Computed values

gas-phase dissociative ionization e⁻ + AuCl(CNMe) → Au(CNMe) + Cl⁺ + 2 e⁻, CNMe: methyl isocyanide by r2SCAN-D4//ωB97X-D3(BJ) (remark: not checked against measurements) -> thermochemical onset at 0 K 17.86 eV
dissociative electron capture by gaseous IrHF3 to give IrF3 + H⁻ by r2SCAN-D4//ωB97X-D3(BJ) (remark: not checked against measurements) -> thermochemical onset at 0 K 1.87 eV
the gas-phase dissociative electron attachment e⁻ + NiBr → Ni⁻ + Br by PBE0-D3(BJ)//ωB97X-D3(BJ) (remark: not checked against measurements; includes a large, rough spin-orbit shift) -> thermochemical onset at 0 K 2.30 eV
reaction BOCl2(g) + e⁻ → BOCl⁻(g) + Cl(g) by ωB97M-V//ωB97X-D3(BJ) (remark: not checked against measurements) -> thermochemical onset at 0 K 1.00 eV
dissociative ionization of gaseous Cr(CO)5 by electron impact to give Cr(CO)4 + CO⁺ + 2 e⁻ by PBE0-D3(BJ)//ωB97X-D3(BJ) -> thermochemical onset at 0 K 15.76 eV
the gas-phase dissociative ionization e⁻ + TaBr5 → TaBr4 + Br⁺ + 2 e⁻ by ωB97M-V//ωB97X-D3(BJ) (remark: not checked against measurements) -> thermochemical onset at 0 K 14.32 eV
GaH2(C2H4)⁺ formation from gas-phase GaH3(C2H4) (e⁻ + GaH3(C2H4) → GaH2(C2H4)⁺ + H + 2e⁻) by CCSD(T)//ωB97X-D3(BJ) (remark: not checked against measurements) -> thermochemical onset at 0 K 9.57 eV
dissociative (e,2e) reaction of gas-phase VI3 leading to neutral VI2 and the I⁺ ion by CCSD(T)//ωB97X-D3(BJ) (remark: not checked against measurements; some of this molecule's thresholds have a large triples correction; includes a large, rough spin-orbit shift) -> thermochemical onset at 0 K 12.37 eV
gas-phase dissociative ionization e⁻ + GeHMe2Cl → GeHMeCl⁺ + CH3 + 2 e⁻ by B2GP-PLYP-D3(BJ)//ωB97X-D3(BJ) (remark: not checked against measurements) -> thermochemical onset at 0 K 10.74 eV
the gas-phase ion-pair formation e⁻ + NbOBr3 → NbOBr2⁺ + Br⁻ + e⁻ by B2GP-PLYP-D3(BJ)//ωB97X-D3(BJ) (remark: not checked against measurements) -> thermochemical onset at 0 K 9.04 eV
electron-induced heterolytic cleavage NiO2 → NiO⁺ + O⁻ in the gas phase by CCSD(T)//ωB97X-D3(BJ) (remark: not checked against measurements; a ground state's spin is unsure) -> thermochemical onset at 0 K 10.46 eV
the gas-phase dissociative ionization e⁻ + ZrCpCl2 → ZrCl2 + Cp⁺ + 2 e⁻ by r2SCAN-D4//ωB97X-D3(BJ) (remark: not checked against measurements) -> thermochemical onset at 0 K 12.77 eV
SiClBrI⁺ formation from gas-phase SiClBr2I (e⁻ + SiClBr2I → SiClBrI⁺ + Br + 2e⁻) by r2SCAN-D4//ωB97X-D3(BJ) (remark: not checked against measurements) -> thermochemical onset at 0 K 11.27 eV
the gas-phase dissociative electron attachment e⁻ + HfBr3 → HfBr2 + Br⁻ by r2SCAN-D4//ωB97X-D3(BJ) (remark: not checked against measurements) -> thermochemical onset at 0 K 1.41 eV
reaction MoCl2(g) + e⁻ → MoCl⁻(g) + Cl(g) by B2GP-PLYP-D3(BJ)//ωB97X-D3(BJ) (remark: not checked against measurements; a ground state's spin is unsure) -> thermochemical onset at 0 K 2.88 eV
the gas-phase dissociative ionization e⁻ + SH(OMe) → S(OMe)⁺ + H + 2 e⁻ by CCSD(T)//ωB97X-D3(BJ) (remark: not checked against measurements) -> thermochemical onset at 0 K 12.18 eV
gas-phase ion-pair formation e⁻ + NbMe → Nb⁺ + CH3⁻ + e⁻ by CCSD(T)//ωB97X-D3(BJ) (remark: not checked against measurements; an atom's spin-orbit lowering may be too small) -> thermochemical onset at 0 K 9.24 eV
the gas-phase dissociative ionization e⁻ + AlH(OiPr) → AlH + OiPr⁺ (rearranged) + 2 e⁻ by r2SCAN-D4//ωB97X-D3(BJ) (remark: not checked against measurements) -> thermochemical onset at 0 K 9.32 eV
the gas-phase dissociative ionization e⁻ + CH2=CF → C2HF⁺ + H + 2 e⁻, parent molecule: 1-fluorovinyl radical by CCSD(T)//ωB97X-D3(BJ) (remark: not checked against measurements) -> thermochemical onset at 0 K 13.34 eV
gas-phase dissociative ionization e⁻ + ZnMeBr → ZnMe⁺ + Br + 2 e⁻ by PBE0-D3(BJ)//ωB97X-D3(BJ) (remark: not checked against measurements) -> thermochemical onset at 0 K 11.39 eV
electron-induced heterolytic cleavage InH(OH2) → In(OH2)⁺ + H⁻ in the gas phase by ωB97M-V//ωB97X-D3(BJ) (remark: not checked against measurements) -> thermochemical onset at 0 K 6.89 eV
WF5⁺ + NCO + 2e⁻ channel in electron ionization of gas-phase WF5(NCO) by r2SCAN-D4//ωB97X-D3(BJ) (remark: not checked against measurements) -> thermochemical onset at 0 K 12.75 eV
dissociative (e,2e) reaction of gas-phase NFCl2 leading to neutral NFCl and the Cl⁺ ion by CCSD(T)//ωB97X-D3(BJ) (remark: not checked against measurements) -> thermochemical onset at 0 K 14.40 eV
H atom loss on electron ionization of gaseous TiH4 leaving a rearranged TiH3⁺ cation and 2 free electrons by ωB97M-V//ωB97X-D3(BJ) (remark: not checked against measurements) -> thermochemical onset at 0 K 9.32 eV